Simulation summary

| crystal | system | theory | remark | desorption energy of the volatile etch product [eV] |
|---|---|---|---|---|
| SnF4(001) | reaction Sn(hfac)2* + 2 F* → Sn vacancy + SnF2(hfac)2(g) at a top Sn atom (originally bonded to 6 F), 1.65 nm² cell | r2SCAN+rVV10 | not checked against measurements | 3.46 |
| m-HfO2(-111) fluorinated to 18.3 F per nm² | reaction Hf(NMe2)* + 3 F* → Hf vacancy + HfF3(NMe2)(g) at a top Hf atom (originally bonded to already come out onto the surface, 6.3 Å from its site, and has 6 F), in a rebuilt form of the surface, 1.31 nm² cell | rev-vdW-DF2//r2SCAN+rVV10 | not checked against measurements; the surface has many rebuilt forms, and lower ones may exist; the surface is metastable, as it has a lower form | 2.40 |
| (100) HfF4 with one additional HfF4 unit | reaction Hf(CH3)2* + 2 F* → HfF2(CH3)2(g) at the added Hf atom (originally bonded to 6 F), 1.52 nm² cell | HSE06-D3(BJ)//r2SCAN+rVV10 | not checked against measurements | 1.46 |
| glassy AlOF | reaction Al(C2H5)* + 2 F* → Al vacancy + AlF2(C2H5)(g) at a top Al atom (originally bonded to 4 F and 2 O), in a rebuilt form of the surface, 1.39 nm² cell | ωB97M-V//r2SCAN+rVV10 | not checked against measurements; one site of one small amorphous model | 5.10 |